DFT results

r²SCAN predicts that the neutral bismuth vacancy in BiIn3Te4 (I4/mmm) (32-atom cell, from the pure elements) has a defect formation energy of -0.1 eV.
LDA gives a neutral O interstitial in NaCd2GaO4 (I-42m) (40-atom cell, from the pure elements) (remark: doubtful: it includes the strain energy of another functional's geometry) a defect formation energy of 0.8 eV.
PBEsol+D3 gives the neutral tellurium vacancy (site 1 of 3) in Cd8Se3Te5 (Cm) (32-atom cell, from the pure elements) (remark: doubtful: it includes the strain energy of another functional's geometry) a defect formation energy of 2.7 eV.
r²SCAN gives a neutral N vacancy (site 2 of 3) in Ti3Hf2C2N3 (Imm2) (50-atom cell, from the pure elements) a defect formation energy of 2.9 eV.
LDA gives the neutral silicon vacancy in Ni2PdSi2 (P4/mbm) (30-atom cell, from the pure elements) (remark: doubtful: it includes the strain energy of another functional's geometry) a defect formation energy of 1.8 eV.
r²SCAN predicts that the neutral germanium vacancy (site 2 of 3) in Ge6Ni6Zr (P-31m) (39-atom cell, from the pure elements) has a defect formation energy of 1.5 eV.
HSE06 predicts that the neutral aluminum vacancy (12-fold site) in Al5Ca2Ga2 (P4/mmm) (36-atom cell, from the pure elements) (remark: doubtful: it includes the strain energy of another functional's geometry) has a defect formation energy of 0.3 eV.
SG4 predicts that the neutral barium vacancy (14-fold site) in Ba6NPd (C2/m) (32-atom cell, from the pure elements) (remark: doubtful: it includes the strain energy of another functional's geometry) has a defect formation energy of 1.1 eV.